Calculated properties

HISS + one-dimensional multiphonon theory with HSE06 coupling predicts that interstitial iridium (Ir_i) in diamond cubic Si (Fd-3m) (spin-polarized, total moment 1 μB at charge state 0 and 0 μB at charge state -1) (remark: from an extrapolated curve; other routes probably dominate; such values missed their lab check badly, and real capture can be far faster) has a σp(T = 300 K) for direct multiphonon capture of a hole at a defect of charge -1 of 1.6e-21 cm².